At the MACE-MPA-0 (machine-learned potential) level, InAl2As3 [P3m1] shows a polycrystalline shear modulus in the Voigt-Reuss-Hill approximation of 27.52 GPa, an E_VRH of 72.63 GPa, a second-order elastic constant C11 of 113.3 GPa, a second-order elastic constant C12 of 48.08 GPa, a second-order elastic constant C13 of 39.16 GPa and a second-order elastic constant C33 of 125.2 GPa.
When Co (hcp, P63/mmc) is measured, the shear modulus is 76.4 GPa and the Young's modulus is 207 GPa. According to r2SCAN, bcc cobalt (remark: doubtful: the cell is unstable against strain in DFT) has a polycrystalline shear modulus in the Voigt-Reuss-Hill approximation of 107.0 GPa, an E_VRH of 274.8 GPa, a second-order elastic constant C11 of 288.2 GPa, a second-order elastic constant C12 of 174.6 GPa and a second-order elastic constant C44 of 163.2 GPa.
According to PET-OMat-S (machine-learned potential), Ti3SnC4 [P-43m] has a polycrystalline shear modulus in the Voigt-Reuss-Hill approximation of 41.42 GPa, an E_VRH of 113.4 GPa, a second-order elastic constant C11 of 184.7 GPa, a second-order elastic constant C12 of 123.5 GPa and a second-order elastic constant C44 of 50.68 GPa.
At the EAM (force field) level, TiWAl4 [Amm2] shows a polycrystalline shear modulus in the Voigt-Reuss-Hill approximation of 22.58 GPa, an E_VRH of 61.33 GPa, a VRH Poisson's ratio of 0.358, an isotropic aggregate V_P of 4.301 km/s, an aggregate shear-wave velocity V_S of 2.024 km/s and an elastic-constant Debye temperature T_D of 263.5 K.
Measurements on AgCl (Fm-3m) find a shear modulus of 8.1 GPa (rock salt, 300 K, Hill average of single-crystal constants, ultrasonic pulse), a Young's modulus of 20 GPa, a C11 of 60.5 GPa (single crystal), a C12 of 36.2 GPa (single crystal, 293 K, ultrasonic), a C44 of 6.24 GPa (NaCl type, single crystal, 300 K, adiabatic) and a Poisson's ratio of 0.41 (cerargyrite). According to SevenNet-0 (machine-learned potential), rocksalt silver chloride [Fm-3m] has a polycrystalline shear modulus in the Voigt-Reuss-Hill approximation of 2.28 GPa, an E_VRH of 6.72 GPa, a second-order elastic constant C11 of 41.78 GPa, a second-order elastic constant C12 of 38.46 GPa, a second-order elastic constant C44 of 2.83 GPa and a VRH Poisson's ratio of 0.472.
According to MACE-MPA-0 (machine-learned potential), Co6PdGaN2 [P4/mmm] has a polycrystalline shear modulus in the Voigt-Reuss-Hill approximation of 73.69 GPa, an E_VRH of 199.0 GPa, a second-order elastic constant C11 of 327.2 GPa, a second-order elastic constant C12 of 158.1 GPa, a second-order elastic constant C13 of 170.4 GPa and a second-order elastic constant C33 of 347.5 GPa.
As measured, Ta (Im-3m) at ambient pressure has a shear modulus of 68.9 GPa and a C44 of 81.8 GPa (single crystal, 298 K, adiabatic). As measured, Ta (bcc, Im-3m) at ambient pressure has a Young's modulus of 185.7 GPa, a C11 of 266.8 GPa (single crystal, 300 K) and a C12 of 161 GPa (single crystal, 298 K). As measured, Ta (body-centered cubic, Im-3m) at ambient pressure has a Poisson's ratio of 0.35. At the EAM (force field) level, Ta [Im-3m] (at 2 GPa) shows a polycrystalline shear modulus in the Voigt-Reuss-Hill approximation of 68.33 GPa, an E_VRH of 184.1 GPa, a second-order elastic constant C11 of 266.1 GPa, a second-order elastic constant C12 of 168.6 GPa, a second-order elastic constant C44 of 85.68 GPa and a VRH Poisson's ratio of 0.347.
At the MACE-MPA-0 (machine-learned potential) level, TiWSi4 [Cmmm] shows a polycrystalline shear modulus in the Voigt-Reuss-Hill approximation of 145.8 GPa, an E_VRH of 355.8 GPa, a VRH Poisson's ratio of 0.220, an isotropic aggregate V_P of 7.572 km/s, an aggregate shear-wave velocity V_S of 4.535 km/s and an elastic-constant Debye temperature T_D of 628.5 K.